optB88-vdW//rev-vdW-DF2 gives the elementary step SiH3Cl* → SiH3* + Cl* on CoSi2(111) (Si termination) with N,N'-diisopropylacetamidinate pre-adsorbed at 1.3 per nm² (1.49 nm² cell, iPr-amd: N,N'-diisopropylacetamidinate) (remark: the same calculation in rev-vdW-DF2 missed its lab check on clean surfaces' barriers; the clean surface's cell may differ in width; it binds differently on the clean surface) a difference in gas-referenced transition-state energy between the covered and clean surfaces (covered − clean) of -0.04 eV.
r2SCAN ΔSCF predicts that the Zr_Hf–Sn_Hf center in monoclinic HfO2 in P21/c, No. 14 (charge 0, atom: Zr with 7 O at 2.05 to 2.27 Å, part of the defect) (remark: such values missed their lab check, which had only other elements) has a Zr 3d core-level shift with respect to Zr_Hf in the 0 charge state of 0.04 eV, an initial-state term of ΔEB(Zr 3d) (reference: Zr on the Hf site, defect charge 0) of 0.04 eV and a final-state contribution to the Zr 3d core-level shift relative to Zr on the Hf site in charge state 0 of 0.00 eV.
DFT-r2SCAN predicts that an O atom (bonded to 3 Ga; 2.79 Å from the defect) at an O vacancy holding two H (charge +2; as one H on metal and a hydroxyl; the missing O was bonded to 3 Ga; nearest metals Ga at 1.8 Å, Ga at 2.1 Å, Ga at 2.1 Å, Ga at 3.1 Å and Ga at 3.6 Å) in a-InGaO (In:Ga = 1:5) (remark: such values missed their lab check; a learned potential made the glass) has an electric quadrupole coupling constant C_Q of the O-17 nucleus of 4.23 MHz and a ηQ of 0.39.
ωB97X-D3(BJ) predicts that the protonolysis channel of the gas-phase ReF6 + (CH3)3CNH2 reaction leading to Re((CH3)3CNH)F5 + HF has a length of the reacting Re–F bond in the first reactant of 1.82 Å, a MBO of the reacting Re–F bond in reactant 1 of 1.07, a first reactant's Hirshfeld charge on rhenium of 0.92 e, a d(H–N) of the reacting bond in the second reactant of 1.02 Å and a Mayer bond order of the reacting H-N bond in the second reactant of 0.99.
HSE06 on r2SCAN geometries predicts that an In atom (bonded to 6 O at 2.09 to 2.43 Å) in a-InGaO (In:Ga = 3:1) (undefected host, quenched structure no. 7) (remark: such values missed their lab check, which had only other elements; a learned potential made the glass) has a ¹¹⁵In NQCC (C_Q) of -243 MHz.
optB88-vdW//rev-vdW-DF2 gives PF3/PtSi(011) (b < a < c setting, Si-terminated) with 12.7 Pt/nm² preadsorbed (supercell area of 1.58 nm²) (remark: the same calculation in rev-vdW-DF2 missed its lab check on clean surfaces; the surface itself rearranges; the layer rearranges into a lower form than its reference; an adsorbed state may be short-lived; the layer has a lower arrangement that the search missed; the layer is metastable) a chemisorption or physisorption energy (negative if bound) of -1.48 eV.
LAK on r2SCAN geometries gives an O atom (bonded to 1 In and 3 Zn; 3.99 Å from the defect) at interstitial H (charge -1; as H on metal; nearest metals Zn at 1.7 Å, Zn at 1.7 Å, Zn at 2.9 Å, Zn at 3.1 Å and Zn at 3.2 Å) in a-InZnO (In:Zn = 1:5) (remark: such values missed their lab check; a learned potential made the glass; usually not the lowest form at this charge) an electric quadrupole coupling constant C_Q of the O-17 nucleus of 3.04 MHz.
RPBE on rescaled rev-vdW-DF2 geometries gives atomic S on the W(110) surface (1.8 S atoms/nm², most stable site) (remark: the same calculation in rev-vdW-DF2 missed its lab check on pure metals) a ΔE_ads for H2S(g) + * → S* + H2(g) (negative if exothermic) of -2.66 eV.
DFT-r2SCAN predicts that interstitial H at the core of the pure-edge Lomer dislocation with As core atoms in GaAs in F-43m, No. 216 (Burgers vector 1/2⟨110⟩, line along ⟨110⟩, glide plane (001), core structure: 5/7 ring, one defect per 16.0 Å of line) (remark: this method missed its lab check in Si; may be much too strong, as the cell's other dislocations add to the shear; includes the potential of a charged line, which depends on the cell; the crystal between the cell's cores is strongly sheared) has a binding energy to the dislocation (positive = attractive) at a Fermi level 0.24 eV above the VBM of 0.51 eV and a binding energy to the dislocation (positive = attractive) at a Fermi level 0.37 eV above the VBM of 0.77 eV.
ωB97M-V/SMD//B3LYP-D4 predicts that OH⁻-mediated Al–P bond scission in the AlP model cluster Al(OH)2(H2O)-PH2 in water (3 more waters included explicitly, 1 mol dm⁻³ etchant, proceeds by hydrolysis) (remark: this method missed its lab check; the metal has fewer neighbors than in many solids, so may react far more easily than its film; the metal may hold too few waters; ωB97M-V's barriers on metals are below measured ones) has a gas-phase electronic energy term in the Gibbs free energy barrier ΔG‡ at 25 °C of 76.0 kJ/mol, a ΔΔG‡_solv (continuum model, 25 °C) of -37.1 kJ/mol, a zero-point correction to the Gibbs free energy barrier at 25 °C of -7.0 kJ/mol, a finite-temperature enthalpy correction to the Gibbs free energy barrier (without ZPVE) at 25 °C of -0.4 kJ/mol and a −TΔS‡ at 25 °C of -0.9 kJ/mol.
DD-r2SCAN predicts that N on O's site next to a vacancy of In in bixbyite In2O3 in Ia-3 (on the In site with 6 O neighbours at a mean 2.19 Å, net spin 1 μB at charge +3 and 0 μB at charge +2) (remark: it has rearranged away from the named sites; one charge is never the lowest (negative U); the same atoms are lower as another defect; the host itself traps this carrier about as well) has a triple donor level (+3/+2) above Ev of 0.84 eV and a triple donor level (+3/+2) below Ec of 2.68 eV.
DFT-r2SCAN gives nitrogen vacancy (V_N) close to the interface between amorphous Al2O3 and amorphous Si3N4 (z = 1.2 Å into a-Si3N4 (z = 0 at interface 2), bonding neighbors: 3 Si) (remark: one site in one model; the defect moves or rebonds away from this site; the same calculation in HSE06 missed its lab check) a thermodynamic charge-state transition energy (+1/-1) measured from the valence band top of amorphous Si3N4 of 1.68 eV.
DFT-PBEsol predicts that wurtzite-type Zn0.67Mg0.33O containing 4.17 at.% substitutional selenium on an anion basis (relaxed lattice parameters and positions (zero stress), one Zn32Mg16O46Se2 SQS, no configurational averaging) (remark: not checked against measurements) has a √(C33^D/ρ) of 6.49 km/s.
HSE06 on r2SCAN geometries predicts that an O atom (bonded to 1 In and 2 Zn; 2.74 Å from the defect) at interstitial H (charge +1; as a hydroxyl; nearest metals In at 2.4 Å, Zn at 2.4 Å, In at 2.7 Å, Zn at 2.7 Å and In at 2.7 Å) in a-InZnO (In:Zn = 1:1) (remark: such values missed their lab check; a learned potential made the glass) has an electric quadrupole coupling constant C_Q of the O-17 nucleus of 2.31 MHz.
RPBE//r2SCAN+rVV10 predicts that the reaction Fe(hfac)* + Hhfac(g) → Fe(hfac)2* + 0.5 H2(g) at the added Fe atom (originally bonded to 4 Fe) on Fe(110) slab with an adatom (1.44 nm² supercell) (remark: not checked against measurements; crowded by its periodic images) has a ligand uptake energy (negative = exothermic) of -0.79 eV.
r2SCAN+rVV10 gives antipolar o-ZrO2 (Pbca) with uncompensated V_O on 1.56% of O sites (in-plane lattice fixed to that of the (001)-oriented polar phase under 0% biaxial strain, own lowest-energy orientation, Zr32O63 supercell) (remark: not checked against measurements) a shortest lattice parameter of the pseudocubic cell of 5.033 Å, a median of the three pseudocubic lattice parameters of 5.061 Å and a longest pseudocubic lattice parameter of 5.270 Å.
PBEsol on r2SCAN geometries gives Ca migration by the vacancy mechanism in RuTi in Pm-3m (starting from Ca on Ru's site and a vacancy of Ru, whose lowest pair has Ca moved to Ti's site) (remark: the same calculation in r2SCAN missed its lab check; a structure wasn't relaxed in its final electronic state; may not be converged with the cell's size; an upper bound) an activation energy of diffusion at a fixed vacancy concentration of 3.82 eV.
BEEF-vdW on rev-vdW-DF2 geometries predicts that an ordered monolayer of the thiol C12H23F3S (R-SH → RS* + ½ H2, R = 12,12,12-trifluorododecyl) on bare (110)-oriented tantalum surface (surface density 3.26 molecules per nm², 1 in each cell) (remark: this kind of calculation missed its lab check; such changes were mostly too negative) has a work function difference (coated minus uncoated) of -1.24 eV.
LAK ΔSCF on r2SCAN geometries predicts that a Ti atom (bonded to 6 N at 1.98 to 2.37 Å; bonded to the added N; in the electrode's outer plane) at N on O's site (1.9 Å into the amorphous SiO2 from the electrode's outer plane) in a stack of amorphous SiO2 film with TiN(001) top and bottom electrodes and 1.7 × 10¹⁴ cm⁻² of extra oxygen (remark: atoms' shifts narrowly missed their lab check; one small model of the interface) has a Ti 2p3/2 BE (vs. EF, calibrated to one measured line) of 455.26 eV and a Ti 2p core-level shift relative to the mean binding energy inside the defect-free electrode of 0.29 eV.
RPBE predicts that one adsorbed Pt atom on the bare (100) surface of TaC (remark: the same calculation in r2SCAN+rVV10 missed its lab check on barriers) has a hopping barrier along the easiest diffusion direction of 0.319 eV.
DFT-r2SCAN gives an O atom (bonded to 2 In, 1 Ga and 1 Zn; to 3 In and 1 Ga without the defect; 3.30 Å from the defect) at an O vacancy with one H 3.2 Å away (charge -1; as H on metal; the missing O was bonded to 1 In, 1 Ga and 2 Zn; the metals nearest to the vacant site are Ga at 1.5 Å, In at 1.9 Å, Zn at 2.2 Å, In at 3.0 Å and In at 3.6 Å) in amorphous indium gallium zinc oxide with an atomic ratio of In:Ga:Zn = 2:1:2 (remark: not checked against measurements; a learned potential made the glass; metals trap two of the electrons, and in HSE06 such forms are almost never as stable as charge +1; without the cell's charged background, about 0.2 eV higher per unit of positive charge; with the core hole its sign may differ) an initial-state O 1s binding energy relative to the average for oxygen in the defect-free film of -0.28 eV and a ΔEB(O 1s, initial state) with respect to the same site in the defect-free cell of -0.14 eV.
HSE06 ΔSCF on r2SCAN geometries predicts that a Ga atom (neighbours O at 1.82, 1.89 and 1.94 Å; H at 1.60 Å; nearest metal Zn at 3.19 Å; 1.6 Å from the defect) at an O vacancy holding one H (charge -1; as H on metal; the missing O was bonded to 1 In, 1 Ga and 1 Zn; nearest metals Ga at 1.8 Å, Zn at 2.1 Å, In at 2.6 Å, Zn at 3.0 Å and Ga at 3.2 Å) in amorphous In-Ga-Zn oxide (In:Ga:Zn = 1:2:1) (remark: not checked against measurements; a learned potential made the glass; it may ionize in a larger cell; metals trap two of the electrons, and in HSE06 such forms are almost never as stable as charge +1; without the cell's charged background, about 0.2 eV higher per unit of positive charge) has a Ga 2p core-level binding energy shift relative to the Ga average in the defect-free film of 0.27 eV.
PBEsol ΔSCF on r2SCAN+rVV10 geometries gives a C atom (bonded to O and Co) of intact adsorbed Co(CO)3(NO) on bare Mo(110) (coverage 0.89 per nm²) (remark: not checked against measurements) a C 1s BE shift (adsorbate-free surface WF added, ref. C bound to O and Co in Co(CO)3(NO) gas) of -3.23 eV.
HSE06 on r2SCAN geometries predicts that an O atom (bonded to 1 In, 1 Ga and 1 Zn; 3.01 Å from the defect) at interstitial H (charge -1; as H on metal; nearest metals Zn at 1.7 Å, In at 1.8 Å, Ga at 2.8 Å, Ga at 2.9 Å and Ga at 3.4 Å) in amorphous indium gallium zinc oxide with an atomic ratio of In:Ga:Zn = 1:4:1 (remark: such values missed their lab check; a learned potential made the glass; usually not the lowest form at this charge) has an electric quadrupole coupling constant C_Q of the O-17 nucleus of 4.96 MHz.
DD-r2SCAN predicts that the Si_N–Mg_Si center in beta-Si3N4 (at the N site with 3 Si neighbors (average distance 1.74 Å), spin moment 1 μB in the +2 charge state and 0 μB in the +1 charge state, with the +1 charge state in a metastable structure) (remark: it has rearranged away from the named sites; a lower electronic state was found; such values missed their lab check) has a vertical transition energy for radiative electron capture, initial charge state +2 of 2.18 eV, a vertical optical ionization energy, electron to the conduction band, initial charge state +1 of 4.10 eV, a vertical emission energy for radiative capture of a hole by the defect in charge state +1 of 2.85 eV and a vertical optical transition energy for hole ionization at q = +2 of 4.77 eV.
r2SCAN ΔSCF on HSE06 geometries gives an O atom (bonded to 3 Zr at 2.02 to 2.25 Å; 4.0 Å from the defect's centre; 4.8 Å into the amorphous ZrO2 from the interface) at interstitial H (charge -1; 2.0 Å into the amorphous ZrO2 from the interface) in a stack of a-ZrO2/a-Al2O3 stack (remark: atoms' shifts narrowly missed their lab check; one small model of the interface) an EB(O 1s, with defect) − EB(O 1s, same atom without defect) of -0.34 eV.
DFT-r2SCAN predicts that a Ga atom (bonded to 4 O; 3.52 Å from the defect) at interstitial H (charge -1; as a hydroxyl; nearest metals Ga at 2.5 Å, In at 2.7 Å, Ga at 3.1 Å, In at 3.2 Å and Ga at 3.2 Å) in a-InGaO (In:Ga = 1:2) (remark: such values missed their lab check; a learned potential made the glass; the structure isn't a minimum in HSE06; metals trap two of the electrons, and in HSE06 such forms are almost never as stable as charge +1; includes a lasting rearrangement of the glass) has a C_Q(⁷¹Ga) of 21.2 MHz and a ηQ of 0.56.
HSE06 on r2SCAN geometries gives selenium-doped cubic BN (space group F-43m), 1.56% N-site substitution, 1.3×10²¹ cm⁻³ (regularly spaced neutral dopants, constrained to the pristine r2SCAN cell, no SO coupling) (remark: this method missed its lab check) an optical effective mass m*_opt from rigidly filling the undoped host's conduction band with as many electrons of 0.407 m0 and an unscreened plasma energy of the undoped host in the rigid-band approximation at the same electron concentration of 2.12 eV.
DFT-PBEsol gives P substituting for Al at the coincidence interface of Al-terminated θ-CuAl2(001) with Ti(0001) (1.08 nm² of interface per solute atom, supercell with 3:15 surface cells, rotation angle 15°, in-plane strains in Ti of 0.1% and -3.6%) (remark: the same calculation in r2SCAN missed its lab check; an idealized interface, with no sites tried inside the Ti; the partner has distorted; may depend strongly on the coverage; the interface was relaxed in a higher electronic state; the conductor would break within itself first; the fracture surfaces are metastable) a ΔW_sep per solute atom (Rice-Wang), solute on the Ti fracture surface, negative for embrittlement of -0.68 eV.
DFT-r2SCAN gives an In atom (bonded to 6 O; 2.61 Å from the defect) at interstitial H (charge -1; as a hydroxyl; nearest metals Ga at 2.5 Å, In at 2.6 Å, In at 2.7 Å, In at 3.0 Å and In at 3.2 Å) in amorphous In-Ga-Zn oxide (In:Ga:Zn = 2:3:1) (remark: such values missed their lab check, which had only other elements; a learned potential made the glass; it may ionize in a larger cell; metals trap two of the electrons, and in HSE06 such forms are almost never as stable as charge +1) a ¹¹⁵In NQCC (C_Q) of -112 MHz and a ηQ of 0.08.
r2SCAN on HSE06 geometries predicts that the C_O–C_O center in monoclinic ZrO2 (charge -1, spin 1/2, on the O site with 4 Zr at a mean 2.21 Å and the O site with 3 Zr at a mean 2.09 Å, about C1 symmetry, nucleus: Zr with 6 O at 2.08 to 2.29 Å and 1 C at 2.38 Å, 3.72 Å from the atom with the most spin) (remark: hardly checked against measurements for such a metal; this charge is never the stable one; the orbital term is left out, and may be large; the isotropic part lacks core polarization; in a test radical the isotropic part was over 25% off the all-electron value) has a ⁹¹Zr anisotropic hyperfine coupling constant b (A∥ = a + 2b) of -4.78 MHz.
DFT-HSE06 predicts that the point defect Pd_i in Al2MgO4 spinel (remark: a further charge may be stable; a lower state may be missing; this method missed its lab check) has a minimum stable charge state of -2 e.